Calculated properties

r2SCAN+rVV10 run on hydroxylated α-cristobalite SiO2(101) (single silanols, 4.9 OH/nm²), surface O atom (bonded to Si, and to Al of the adsorbate; 0.3 Å below the adsorbate-free surface's top heavy atom) beside the adsorbed product of the step O-SiMe3* + [AlMe2(OiPr)]2 → O-Al2Me3(OiPr)2* + SiMe4 (earlier: SiMe3(NMe2) binds at O-H and loses NMe2 as HNMe2), surface concentration Γ = 0.61 nm⁻² (remark: the product may have lower forms) finished: internuclear distance of the oxygen-silicon bond = 1.59 angstrom, O–Al bond length to the adsorbate = 1.72 angstrom